First-principles data

| formula | symmetry | method | remark | result |
|---|---|---|---|---|
| monoclinic La2NiMnO6 | No. 14 | r²SCAN+U | - | ⟨V_Bader⟩(La) 17.2 Å3; ⟨V_Bader⟩(Ni) 8.1 Å3; ⟨V_Bader⟩(Mn) 6.5 Å3; ⟨V_Bader⟩(O) 11.3 Å3 |
| NbMoC | Fdd2 | r²SCAN | - | compression modulus 273 GPa |
| orthorhombic Cs3NpS4 | No. 65 | r²SCAN+rVV10 | - | ΔHf -1.49 eV atom⁻¹ |
| monoclinic TlBaClF4 | No. 12 | r²SCAN | - | E above hull 116 meV/atom; cohesion energy 3.93 eV atom⁻¹; crystal density 4.37 g/cm³; heat of formation with spin-orbit effects included -2.644 eV atom⁻¹ |
| Ca10Pt7Ge3 | P63/mcm | r²SCAN | metallic, and in good metals electrons carry most of the heat | ratio of bulk to shear moduli (K/G) 2.91; longitudinal acoustic velocity 3.89 km s⁻¹; shear wave velocity 1.89 km s⁻¹; mean sound speed 2.12 km s⁻¹; θ_Debye 221 K; minimum phonon thermal conductivity 0.52 W/m·K |
| triclinic Na3MgHP2O8 | No. 2 | r²SCAN | - | compression modulus 79 GPa |
| Ba3P2 | P-3m1 | r²SCAN with spin–orbit coupling | - | energy separation of the spin-split valence bands 0.00 meV; valence-band linear Rashba/Dresselhaus spin-splitting coefficient 0.00 eV Å; conduction-electron spin splitting 0.00 meV; SOC-induced spin-splitting parameter α (conduction band) 0.00 eV Å |
| monoclinic Tl2U2O7 | No. 12 | HSE06 | - | computed band gap 3.14 eV |
| tetragonal Ru4PtGa5 | No. 123 | r²SCAN | - | total spin magnetic moment with spin-orbit coupling 0.33 μB per formula unit |
| Ti3CoIr2 | P4/mmm | r²SCAN | - | 450 nm reflectance 52 %; 550 nm reflectance 52 %; 633 nm reflectance 53 %; 650 nm reflectance 53 % |
| monoclinic Ba2Ir3SbO12 | No. 5 | r²SCAN | - | maximum sphere-projected spin moment 0.65 μB |
| cubic V6MnGe | No. 200 | r²SCAN | - | Curie temperature TC 288 K; magnetic transition temperature (MFA) 403 K; paramagnetic Curie temperature θp -534 K; magnon band width 267 meV |
| rhombohedral Mg3ZrCu4 | No. 166 | r²SCAN | - | computed band gap 0.00 eV |
| Hf2Pt3 | I4/mmm | r²SCAN | - | EFG tensor eigenvalue Vzz for Hf 3.72 ×10²¹ V/m²; EFG asymmetry (Hf) 0.00; Hf quadrupolar coupling constant CQ (absolute value) 303 MHz; highest NQR transition frequency for Hf 64.9 MHz |
| Rb2KIrF6 | Fm-3m | r²SCAN shifted to the HSE06 gap with spin–orbit coupling | - | refractive index in the long-wavelength limit 1.50; optical permittivity ε_opt 2.26; RI at 589 nm 1.51; νd 81; energy at which direct absorption first reaches 1 per micrometre 8.05 eV; computed offset of the absorption onset above the band gap 3.64 eV |
| orthorhombic Ti3Mn | No. 63 | r²SCAN | - | 450 nm reflectance 44 %; 550 nm reflectance 46 %; 633 nm reflectance 49 %; 650 nm reflectance 50 % |
| tetragonal LiNiPdF6 | No. 102 | r²SCAN+U | - | mean atoms-in-molecules (AIM) charge on Li 0.92 e; mean atoms-in-molecules (AIM) charge on Ni 1.53 e; mean atoms-in-molecules (AIM) charge on Pd 1.62 e; mean atoms-in-molecules (AIM) charge on F -0.68 e |
| Sc3ZnAl3Si2 | P-62m | r²SCAN | - | per-atom electron population of the occupied Si(3p) states 3.2; Si 3p-band center vs. EF (occupied states) -3.33 eV |
| Sr2Pt5Zn5 | Pmmm | r²SCAN | - | electronic DOS at the Fermi energy 0.31 per eV per atom |
| orthorhombic CrFe14Co | No. 65 | r²SCAN | - | mean atoms-in-molecules (AIM) charge on Cr 0.48 e; mean atoms-in-molecules (AIM) charge on Fe -0.01 e; mean atoms-in-molecules (AIM) charge on Co -0.29 e |
| monoclinic C15H18F2O4 | No. 4 | r²SCAN+rVV10 | - | ΔHf -0.37 eV atom⁻¹ |
| tetragonal Zr2Ni9Sn | No. 123 | r²SCAN | - | second-order elastic constant C11 281 GPa; second-order elastic constant C12 136 GPa; second-order elastic constant C13 143 GPa; second-order elastic constant C33 274 GPa; second-order elastic constant C44 111 GPa; second-order elastic constant C66 107 GPa |
| monoclinic C14H10CdN6O6 | No. 15 | r²SCAN+rVV10 | - | density of states effective mass for electrons 10 m_e; conduction band effective density of states Nc at 300 K 8.3e+20 per cm³; spacing of the two lowest CBs 0.00 eV; valence-band hole effective mass 36 m_e; effective hole mass for density of states calculations 18 m_e; hole effective density of states (Nv) at 300 K 1.9e+21 per cm³ |
| monoclinic Rb2NaNpBr6 | No. 14 | r²SCAN+U | - | mean atomic volume 36.2 Å^3/atom |
| monoclinic Na2NbOF5 | No. 8 | r²SCAN | - | density of states effective mass for electrons 23 m_e; conduction band effective density of states Nc at 300 K 2.8e+21 per cm³; spacing of the two lowest CBs 0.94 eV; valence-band hole effective mass 11 m_e; effective hole mass for density of states calculations 15 m_e; hole effective density of states (Nv) at 300 K 1.5e+21 per cm³ |
| rhombohedral Mg2Al3CrS8 | No. 166 | r²SCAN | - | mean atoms-in-molecules (AIM) charge on Mg 1.68 e; mean atoms-in-molecules (AIM) charge on Al 2.37 e; mean atoms-in-molecules (AIM) charge on Cr 1.44 e; mean atoms-in-molecules (AIM) charge on S -1.49 e |
| monoclinic Ag2ZnIn2S5 | No. 8 | r²SCAN | - | band gap Eg neglecting spin-orbit coupling (r2SCAN) 0.60 eV |
| CaInP | P3m1 | r²SCAN with spin–orbit coupling | - | energy separation of the spin-split valence bands 0.00 meV; valence-band linear Rashba/Dresselhaus spin-splitting coefficient 0.12 eV Å; conduction-electron spin splitting 34 meV |
| triclinic BaLaCoNbO6 | No. 1 | r²SCAN+U | - | electron effective mass me* at 2° to [101] 1.4 m_e; electron effective mass me* at 15° to [011] 4.7 m_e; electron effective mass me* at 12° to [11−1] 9.3 m_e |
| rhombohedral Ti3TaFe8 | No. 160 | r²SCAN | - | magnetic moment 1.18 μB/atom |
| AlTaO4 | Cmmm | r²SCAN | - | nearest-neighbour bond length d(Al–O) 1.93 Å; nearest-neighbour bond length d(Ta–O) 1.97 Å |
| monoclinic CsScP2Se4S3 | No. 5 | r²SCAN+rVV10 | - | electron effective mass m* along a direction tilted 4° from the reciprocal axis a* 0.36 m_e; effective mass of electrons along the crystallographic b axis 0.66 m_e; effective electron mass at 4° to the c direction 3.6 m_e |